Computed values

formula  symmetry  system  theory  remark  result
NbBiBr  P3m1  -  r2SCAN+rVV10  -  density of electronic states g(E) within roughly 0.2 eV on either side of the Fermi level 0.594 states/eV per atom; ⟨v_F⟩ 4.190 10⁵ m/s
ZrTiIr4  F-43m  pressurized to 20 GPa  DFT (PBEsol)  -  density of electronic states g(E) within roughly 0.2 eV on either side of the Fermi level 1.002 states/eV per atom
ScCu2  I4/mmm  pressurized to 10 GPa  DFT-LDA  -  density of electronic states g(E) within roughly 0.2 eV on either side of the Fermi level 0.373 states/eV per atom; ⟨v_F⟩ 5.107 10⁵ m/s
CdCuS2  P3m1  -  PBE+D3  -  density of electronic states g(E) within roughly 0.2 eV on either side of the Fermi level 0.540 states/eV per atom; ⟨v_F⟩ 3.600 10⁵ m/s
SbNbS4  Cmmm  -  r2SCAN meta-GGA  -  density of electronic states g(E) within roughly 0.2 eV on either side of the Fermi level 0.256 states/eV per atom
TiFePdSi2  I-4m2  -  DFT (PBEsol)  -  density of electronic states g(E) within roughly 0.2 eV on either side of the Fermi level 0.674 states/eV per atom
Ti2CSi  Pmmn  -  DFT (PBE)  -  density of electronic states g(E) within roughly 0.2 eV on either side of the Fermi level 0.393 states/eV per atom
famatinite Cu3SbS4  -  -  DFT-LDA  -  density of electronic states g(E) within roughly 0.2 eV on either side of the Fermi level 0.208 states/eV per atom
ErS  F-43m  -1.5% biaxial strain in the (001) plane  DFT (PBE)  -  density of electronic states g(E) within roughly 0.2 eV on either side of the Fermi level 2.748 states/eV per atom; ⟨v_F⟩ 0.679 10⁵ m/s; spin polarization around the Fermi energy -77.20 %; maximum atom-resolved spin moment 2.300 Bohr magnetons; E_strain -12.51 meV/atom; mean in-plane normal stress in the tension-positive convention -0.618 GPa
TaNbMo2Se8  -  sheet, +1.5% uniaxial strain in its plane, at right angles to a shortest lattice vector, other dimensions held  DFT-LDA  -  density of electronic states g(E) within roughly 0.2 eV on either side of the Fermi level 0.601 states/eV per atom
Mn2SSe  P-6m2  ε_[1-100] = -1%, uniaxial  DFT (PBE)  doubtful  density of electronic states g(E) within roughly 0.2 eV on either side of the Fermi level 0.212 states/eV per atom
HfWTi3C5  R3m  -  DFT (PBEsol)  -  density of electronic states g(E) within roughly 0.2 eV on either side of the Fermi level 0.234 states/eV per atom
ZrSi2  Fddd  -  rSCAN  -  density of electronic states g(E) within roughly 0.2 eV on either side of the Fermi level 0.311 states/eV per atom
VNi3Te8  -  sheet, +0.75% biaxial strain in its plane  r2SCAN meta-GGA  -  density of electronic states g(E) within roughly 0.2 eV on either side of the Fermi level 0.509 states/eV per atom; spin polarization around the Fermi energy 27.58 %; maximum atom-resolved spin moment 1.650 Bohr magnetons
Al3Ni  Pm-3m  -  LAK  -  density of electronic states g(E) within roughly 0.2 eV on either side of the Fermi level 0.477 states/eV per atom; ⟨v_F⟩ 6.890 10⁵ m/s
HfZrN2  P-6m2  +1% uniaxial strain along [1-100]  optB86b-vdW  -  density of electronic states g(E) within roughly 0.2 eV on either side of the Fermi level 0.264 states/eV per atom; E_strain 1.547 meV/atom; uniaxial stress (tension positive) 4.413 GPa